compound; space group; method; average distance from the Lu site to its 8 nearest neighbors [angstrom]
fergusonite TaLuO4; C2/c; r²SCAN; 2.320